## amorphous Si3N4 with 4.3 NH2 and 4.3 NH per nm², reaction [C2H2N3]* + HfCp(NMe2)3 → NMe2* + [C2H2N3]Hf(C5H5)(NMe2)2 (HfCp(NMe2)3 = (cyclopentadienyl)tris(dimethylamido)hafnium) at a full inhibitor layer of 1,2,4-triazole (bound by triazole + NH2* → C2H2N3* + NH3; 3.4 per nm²), 1.16 nm² cell, gas at 10 Pa
transition-state theory on ωB97M-V//r²SCAN+rVV10 results
remark: not checked against measurements; from a constrained structure, not a true saddle; its edge-sharing tetrahedra may be unusually reactive; one patch of a glass that a learned potential made; the slab has a lower form; with estimated vibrations
log10 of the rate constant from the adsorbed state in s⁻¹ at 250 °C: 3.7

## amorphous Al2O3 with 7.2×10¹⁴ OH/cm², reaction [C2H3O2]* + MoO2Cl2 → Cl* + [C2H3O2]MoO2Cl* at a full inhibitor layer of acetic acid (bound by AcOH + OH* → C2H3O2* + H2O; 5.4 per nm²), less one molecule per cell,, 10 Pa gas pressure, 1.11 nm² cell
transition-state theory on ωB97M-V//r²SCAN+rVV10 results
remark: not checked against measurements; one patch of a glass that a learned potential made; the reference layer relaxed to a lower form; the slab has a lower form; with estimated vibrations
log10 of the rate constant from the adsorbed state in s⁻¹ at 400 °C: 2.1

## amorphous SiO2 with 4.1×10¹⁴ OH/cm², reaction [C2H3O2]* + Ru(C6H6)(chd) → [C2H3O2]Ru(C6H6)* + chd (Ru(C6H6)(chd) = (benzene)(1,3-cyclohexadiene)ruthenium) at a full inhibitor layer of acetic acid (bound by AcOH + OH* → C2H3O2* + H2O; 3.4 per nm²), 10 Pa gas pressure, 1.45 nm² cell
transition-state theory on HSE06-D3(BJ)//r²SCAN+rVV10 results
remark: not checked against measurements; from a constrained structure, not a true saddle; one patch of a glass that a learned potential made; the products lie above the transition state; the slab has a lower form; with estimated vibrations
log10 of the rate constant from the adsorbed state in s⁻¹ at 250 °C: -18.0

## bare Ru(0001) slab, reaction [C5H6O2]H* + HfCp(OMe)3 → [C5H6O2]Hf(C5H5)(OMe)2* + MeOH (HfCp(OMe)3 = (cyclopentadienyl)trimethoxohafnium) at a full inhibitor layer of acetylacetone (enol) (bound by Hacac → C5H7O2* + ½ H2; 2.5 per nm²), 10 Pa gas pressure, 1.57 nm² cell
transition-state theory on optB88-vdW//r²SCAN+rVV10 results
remark: not checked against measurements; with estimated vibrations
log10 of the rate constant from the adsorbed state in s⁻¹ at 250 °C: 1.3

## amorphous HfO2 with 6.7×10¹⁴ OH/cm², reaction O-[C4H12NSi]* + Hf(NEtMe)4 → O-Hf(NEtMe)3* + [C4H12NSi]NEtMe (Hf(NEtMe)4 = tetrakis(ethylmethylamido)hafnium) at a full inhibitor layer of bis(dimethylamino)dimethylsilane (bound by SiMe2(NMe2)2 + H* → SiC4H12N* + C2H7N; 1.7 per nm²), 10 Pa gas pressure, 1.19 nm² cell
transition-state theory on ωB97M-V//r²SCAN+rVV10 results
remark: not checked against measurements; a higher saddle may lie on the way; from a constrained structure, not a true saddle; one patch of a glass that a learned potential made; other bonds change too; the true top may be higher; with estimated vibrations
log10 of the rate constant from the adsorbed state in s⁻¹ at 250 °C: -7.1